First-principles data

Ge(111), with one F on each top Ge atom, etch step (*Ge)GeF3 + H2O(g) → *GeH + GeF3(OH)(g) (H2O breaking the last Ge-Ge back bond; once the site has reacted with 2 F2), 1.25 nm² cell; HSE06-D3(BJ)//r2SCAN+rVV10 (remark: r2SCAN+rVV10 missed its lab check on barriers; a higher saddle may lie on the way; an adsorbed atom starts beneath the surface; other bonds change too); activation energy from the adsorbed state: 0.83 eV; energy of the transition state with respect to the infinitely separated reactants: 0.23 eV; ΔE_overall (maximum of later-state minus earlier-state energy, incl. desorption): 0.83 eV
α-quartz SiO2(0001) with 9.7 OH per nm², all in geminal Si(OH)2 pairs, etch step (*O)2Si(OH)2 + HF(g) + NH3(g) → (*O)2SiF(OH) + H2O(g) + NH3(g) (HF replacing OH, with NH3 as the proton's relay), periodic surface cell, 1.44 nm² in area; ωB97M-V//r2SCAN+rVV10 (remark: r2SCAN+rVV10 missed its lab check on barriers; a barrierless path may exist; a higher saddle may lie on the way; the saddle covers only a later part of the step; the saddle may be that of another motion); activation energy from the adsorbed state: 0.72 eV; ETS − E_separated reactants: -0.43 eV; max_(i<j) (Ej − Ei) along the reaction path, including desorption: 1.06 eV
Si(100)-2×1 with the dangling bond of every dimer atom saturated by one Cl, etch step Cl2(g) → Cl (held as an anion, near the surface but with no covalent bond to it) + Cl (on the site's own Si and its neighbour Ge), with the surface's Si-Ge parted (the first reaction of Cl2 near the Si-Ge back bond of (*Ge)2(*GeCl)SiCl; Ge in place of three of the site's Si neighbours), simulation box with 1.18 nm² in-plane area; r2SCAN+rVV10 (remark: this method missed its lab check on barriers; another bond may react more easily); activation energy from the adsorbed state: 0.60 eV; energy of the transition state with respect to the infinitely separated reactants: 0.39 eV; reverse barrier: 0.56 eV; effective activation energy Ea,eff (greatest rise from any state to any later state): 0.60 eV
monoclinic HfO2(-111) ALD starting surface with 2.3 terminal hydroxyls and 2.3 bridging hydroxyls (OH) per nm², reaction O-Zr(C5H5)(NMe2)2* + H2O → O-Zr(C5H5)(NMe2)(OH)* + HNMe2 (co-reactant's ligand exchange; following O-H* + ZrCp(NMe2)3 → O-Zr(C5H5)(NMe2)2* + HNMe2; the grafted Zr is bonded to two O of the surface), slab model with a 1.31 nm² lateral cell; r2SCAN+rVV10 (remark: this method missed its lab check on barriers; a higher saddle may lie on the way; the barrier may be largely the molecule's release from another site); activation energy from the adsorbed state: 2.09 eV; ETS − E(separated reactants): 0.74 eV; barrier for the back reaction of the adsorbed products: 0.81 eV
clean InP(110), etch step *InBr + Br2(g) → *InBr-Br + Br (on 1 P), where Br is shared with In (Br2 splitting its Br-Br bond; once the site has reacted with 1 Br2), periodic surface cell, 1.47 nm² in area; rev-vdW-DF2//r2SCAN+rVV10 (remark: not checked against measurements; a higher saddle may lie on the way; a lower path may exist; the saddle covers only a later part of the step); forward activation energy, relative to the initial state (IS): 0.50 eV; ETS − E_separated reactants: -1.67 eV
amorphous Si:H at 10 at.% H concentration (cell composition H12Si108), reaction Si-Si + HCl → Si-Cl + H-Si of one molecule with one Si-Si bond, averaged over 2 representative bonds; PBE0-D3(BJ) on r2SCAN+rVV10 geometries (remark: barely checked against measurements; a learned potential made the glass; probably about 0.2 eV too low, to judge by coupled cluster on molecules; many such bonds gave no path; the molecule may have easier ways to react; at some sites the attacked bond doesn't fully break); activation barrier ΔE‡ referenced to the molecule's most stable precursor state at the bond: 0.30 eV
monolayer MoS2 with one in 16 top-layer S atoms missing, etch step CH3F(g) → CH3 (near the surface, with no covalent bond to it) + F (on 2 Mo) (CH3F breaking its C-F bond), simulation box with 1.40 nm² in-plane area; r2SCAN+rVV10 (remark: not checked against measurements); activation energy from the adsorbed state: 0.96 eV; energy of the transition state with respect to the infinitely separated reactants: 0.71 eV; reverse barrier: 0.57 eV; effective activation energy Ea,eff (greatest rise from any state to any later state): 0.96 eV
amorphous Al2O3 at zero adsorbate coverage, ligand transfer O* + CF4 → O-CF3* + F*, which hands F to a top Al atom (originally bonded to 3 O), periodic surface cell, 1.11 nm² in area; rev-vdW-DF2//r2SCAN+rVV10 (remark: not checked against measurements; one patch of a glass that a learned potential made); activation energy from the adsorbed state: 1.33 eV; ETS − E_separated reactants: 1.12 eV; reverse barrier: 3.37 eV; max_(i<j) (Ej − Ei) along the reaction path: 1.33 eV
glassy AlOF, ligand transfer F* + AlH(CH3)2 → H* + AlF(CH3)2, which hands H to a top Al atom (originally bonded to 4 F and 2 O), periodic surface cell, 1.39 nm² in area; RPBE//r2SCAN+rVV10 (remark: r2SCAN+rVV10 missed its lab check on barriers; a higher saddle may lie on the way; a lower path may exist; one site of one small amorphous model; the barrier may be largely the molecule's release from another site; the saddle may be that of another motion; the starting site has a lower form); activation energy from the adsorbed state: 1.43 eV; ETS − E_separated reactants: 0.62 eV; ETS − E_products(ads): 1.19 eV
β-Si3N4(0001) terminated with 6.0 NH2 and 6.0 NH groups per nm², reaction N-H* + Zr(OMe)4 → N-Zr(OMe)3* + MeOH (first ligand exchange), simulation box cross-sectional area: 1.50 nm2; RPBE//r2SCAN+rVV10 (remark: r2SCAN+rVV10 missed its lab check on barriers); activation energy from the adsorbed state: 1.06 eV; barrier height measured from the separated reactants: 1.22 eV; transition-state energy relative to the adsorbed products: 0.49 eV
InN (10-10) surface, otherwise clean, reaction OH* → O* + H* (decomposition of an adsorbed fragment; the group's H moves to a surface N atom that is three or more bonds from its site, and its O atom bonds to a surface In atom that is two bonds from its site) at two bonded surface atoms (In-OH and N-H), slab model with a 1.61 nm² lateral cell; rev-vdW-DF2//r2SCAN+rVV10 (remark: r2SCAN+rVV10 missed its lab check on barriers); E_act: 0.88 eV; reverse barrier: 0.68 eV
amorphous Si2N2O with 1.7 NH2, 3.4 OH and 3.4 NH per nm², etch step (*NH)2(*O)SiF + HF(g) → (*NH)(*O)SiF2 + *NH2 (HF breaking the Si-N back bond, with a neighbouring group of the surface as the proton's relay), at a site where one Si atom starts bonded to F at 1.59, O at 1.64, N at 1.69, N at 1.71 Å, 1.18 nm² cell; RPBE//r2SCAN+rVV10 (remark: r2SCAN+rVV10 missed its lab check on barriers; its edge-sharing tetrahedra may be unusually reactive; one patch of a glass that a learned potential made; one site of one small amorphous model; the surface is metastable, as it has a lower form); activation energy from the adsorbed state: 1.50 eV; ETS − E_separated reactants: 0.95 eV; reverse barrier: 1.63 eV; max_(i<j) (Ej − Ei) along the reaction path: 1.50 eV
H-terminated Si0.5Ge0.5(100)-(2×1) with one H per dimer atom, reaction Si-H* + SiCl4 → Si-SiCl3* + HCl (ligand exchange on a hydrogen-ended surface), slab model with a 1.22 nm² lateral cell; HSE06-D3(BJ)//r2SCAN+rVV10 (remark: not checked against measurements; one random arrangement of the alloy); activation energy from the adsorbed state: 1.93 eV; ETS − E(separated reactants): 1.47 eV; barrier for the back reaction of the adsorbed products: 1.52 eV; ΔE‡_overall, largest rise from any state to a subsequent one, desorption step included: 1.93 eV
chlorinated (110) face of rutile-phase TiO2 carrying 2.6 terminally bound and 2.6 bridge-bonded chlorine atoms per nm², etch step *TiCl2 + *O + HF(g) + H2O(g) → *TiCl2-F + *O-H + H2O(g), where F is shared with Ti (HF splitting its H-F bond over TiCl2 and O, with H2O as the proton's relay), site with one Ti having initial d(Ti–O) = 1.83, 1.84, 1.96, 2.01 Å and d(Ti–Cl) = 2.47, 2.50 Å, cell area 1.15 nm²; rev-vdW-DF2//r2SCAN+rVV10 (remark: not checked against measurements; a barrierless path may exist; a higher saddle may lie on the way; includes the strain of a crowded layer; sensitive to the slab's thickness; the barrier may be largely the molecule's release from another site; the saddle covers only a later part of the step); activation energy from the adsorbed state: 0.89 eV; ETS − E_separated reactants: -1.04 eV
otherwise H-passivated Ge(001)-2×1 surface, reaction SiH3CH3(g) → SiH3* + CH3* (dissociative adsorption; SiH3 goes to the Sn atom and CH3 to the Ge atom) at neighbouring atoms of two dimers in one row (bare Ge and bare Sn), slab model with a 2.56 nm² lateral cell; HSE06-D3(BJ)//r2SCAN+rVV10 with a ωB97M-V cluster correction (remark: r2SCAN+rVV10 missed its lab check on barriers); activation energy from the adsorbed state: 1.39 eV; ETS − E(separated reactants): 0.79 eV; reverse barrier: 2.42 eV; ΔE‡_overall, largest rise from any state to a subsequent one: 1.39 eV
clean InAs(001)-β2(2×4), reaction Si2H6(g) → SiH3* + SiH3* (dissociative adsorption; SiH3 goes to the In atom and SiH3 to the As atom) at a threefold atom at the trench's edge and the dimer atom that it bears (bare In and bare As), 2.96 nm² cell; rev-vdW-DF2//r2SCAN+rVV10 (remark: r2SCAN+rVV10 missed its lab check on barriers); activation energy from the adsorbed state: 1.46 eV; ETS − E(separated reactants): 1.00 eV; ΔE‡_overall, largest rise from any state to a subsequent one: 1.46 eV